Computed values

LDA run on tetragonal zircon BiVO4 (I41/amd), -1.2% uniaxial strain along [110] finished: calculated smallest direct gap = 2.449 eV
BLYP run on Ge3Si3N8 (Pm), +1.5% biaxial strain in the (100) plane, other dimensions held finished: calculated smallest direct gap = 3.194 eV
PBE run on cubic cesium hexachlorotitanate (Cs₂TiCl₆) (Fm3̄m, no. 225), under 6 GPa pressure finished: calculated smallest direct gap = 2.181 eV
GLLB-SC run on BiSb₃Te₆, isolated sheet finished: calculated smallest direct gap = 1.504 eV
PBEsol run on W3MoO12 (P4), -1% biaxial strain in the (001) plane finished: calculated smallest direct gap = 0.808 eV
vdW-DF run on ordered Hg₀.₅Cd₀.₅Cl₂, isolated sheet finished: calculated smallest direct gap = 2.896 eV
PBEsol run on monoclinic InGa₃Al₂N₆ (Cm, no. 8) finished: calculated smallest direct gap = 1.736 eV
PW91 run on BaLiTeF (P4/nmm), -2.4% biaxial strain in the (110) plane, other dimensions held finished: calculated smallest direct gap = 2.648 eV
HSE06 run on tetragonal ordered Sn₀.₂Si₀.₃Ge₀.₅ (I4̄m2, no. 119), -1.2% equibiaxial strain in (001) finished: calculated smallest direct gap = 0.784 eV
GW (G₀W₀@PBE) run on trigonal ordered In₀.₅Al₀.₅N (P3m1, no. 156), -3% uniaxial deformation along [0001] finished: calculated smallest direct gap = 1.647 eV [measured: In0.5Al0.5N (alloy, wurtzite, P63mc): optical gap = 2.56 eV (film, sputtered on sapphire, degenerate n-type 10^20-10^21 cm-3, Burstein-Moss shifted)]
HSE06@PBE run on tetragonal LaYAl₂O₆ (P4/mmm, no. 123) finished: calculated smallest direct gap = 5.028 eV
HSE06@PBE run on monoclinic Ga₃AsP₂O₁₂ (C2, no. 5), biaxially strained by +1.6% in the (100) plane, cell otherwise fixed finished: calculated smallest direct gap = 5.987 eV
PBE0@PBE run on CdZn3S3Se (P3m1), +1.5% biaxial strain in the (0001) plane finished: calculated smallest direct gap = 3.204 eV
PBE run on hexagonal barium iodide (BaI₂) (P6̄2m, no. 189) finished: calculated smallest direct gap = 3.419 eV
GW (G₀W₀@PBEsol) run on 4H-SiC (P63mc), +2% biaxial strain in the (11-20) plane, other dimensions held finished: calculated smallest direct gap = 4.106 eV [measured: unstrained SiC (3C, F-43m): smallest direct gap = 6.0 eV (298 K)]
HSE06@PBE run on Cs2Te3 (Cmc21) finished: calculated smallest direct gap = 1.159 eV